DFT results

PBE0@PBE predicts that ordered Ga0.5Al0.5P0.5Sb0.5 (No. 25) (strained +6.75% in shear between [010] and [001]) (remark: doubtful: the step to a band edge, which was taken from another method's bands, may not hold here) has a calculated band gap of 1.35 eV.